Calculated properties

Li<sub>12</sub>Bi<sub>3</sub>Sb in Imm2
functional: DFT-r2SCAN
energy relative to the composition-weighted average of Li<sub>3</sub>Bi and Li<sub>3</sub>Sb in their P63/mmc forms: 0.898 meV atom⁻¹